First-principles data

DLPNO-CCSD(T)/CBS//B3LYP-D4 plus ωB97M-V/SMD solvation run on reaction Ti(OH)3(OTi(OH)3) + H2O = 2 Ti(OH)4 in aqueous medium, undissociated molecules at 1 mol/L in pure water, no explicit solvent (remark: checked against only a few measurements) finished: reaction Gibbs energy ΔrG at 25 °C = 25.3 kJ mol⁻¹
DFT (LDA) run on wurtzite-type AlN with boron substituted on 6.25% of the cation sites, stress-free, one quasi-random Al45B3N48 cell, lowest unconstrained path found for polarization reversal in 48 formula units (remark: not checked against measurements) finished: ferroelectric switching energy barrier = 87.2 meV per formula unit
ωB97M-V//ωB97X-D3(BJ) run on gaseous Al(OAc)3, name: tris(acetato)aluminium (remark: the ion is at best metastable) finished: C 2p weight in the excess-electron MO of the rearranged anion = 49 %, O 2p weight in the excess-electron MO of the rearranged anion = 27 %, C 2s weight in the excess-electron MO of the rearranged anion = 7 %, H 1s weight in the excess-electron MO of the rearranged anion = 6 %, Al 3p weight in the excess-electron MO of the rearranged anion = 6 %, RMS radius of the excess-electron orbital in the rearranged anion = 1.6 Å
B2GP-PLYP-D3(BJ)//ωB97X-D3(BJ) run on dissociative electron capture by gaseous Mo(NH2)2 to form the Mo(NH2)⁻ anion and neutral NH2 (remark: not checked against measurements) finished: thermodynamic threshold (T = 0 K) = 3.15 eV
DFT-HSE06 run on HfZrO4 in Pc, carbon substituting for oxygen, polar orthorhombic phase, Hf and Zr in alternate (001) planes, charge -1, spin 1/2, on the O site with 2 Hf and 2 Zr at a mean 2.19 Å, about C1 symmetry, nucleus: Zr with 6 O at 2.04 to 2.32 Å and 1 C at 2.19 Å, 2.19 Å from the atom with the most spin (remark: this charge is never the stable one) finished: f component of the site's PAW-sphere spin magnetisation = 0.001 electrons
r2SCAN+rVV10 run on OH-terminated amorphous SiO2 (4.1 OH nm⁻²), iodoethane adsorbed, 1.45 nm² cell (remark: one patch of a glass that a learned potential made; the slab has a lower form) finished: difference in cell dipole moment, after minus before adsorption (positive if its positive end points outward) = -0.29 e Å, ZPE correction to the adsorption energy = 0.02 eV, harmonic adsorption entropy at 250 °C and 1 bar = -157 J/(mol K)
LAK on r2SCAN geometries run on amorphous phase of In-Ga-Zn-O with 4:1:1 cation stoichiometry, O atom (bonded to 3 In; 3.41 Å from the defect) at interstitial H (charge -1; as a hydroxyl; nearest metals Ga at 2.4 Å, In at 2.6 Å, In at 2.7 Å, In at 2.8 Å and In at 3.2 Å) (remark: such values missed their lab check; a learned potential made the glass; metals trap two of the electrons, and in HSE06 such forms are almost never as stable as charge +1; includes a lasting rearrangement of the glass) finished: oxygen-17 quadrupolar coupling C_Q = 3.80 MHz
r2SCAN+rVV10//rev-vdW-DF2 run on CH3CH2CH2C* → CH3CH2CHC* + H* on the Sc/Si-terminated ScSi(010) surface (lattice constants c < a < b) (remark: not checked against measurements; the program warned about an electronic state) finished: reaction energy at infinite separation of the adsorbed species = -0.06 eV